crystal, symmetry, system, functional, electron affinity χ [eV]
Mg6SSe5, C2/m, "(010) surface, 11.5 Å film", r2SCAN meta-GGA, 3.4
Li2PtF6, P42/mnm, "(100) surface, 9.3 Å film", optB86b-vdW, 8.1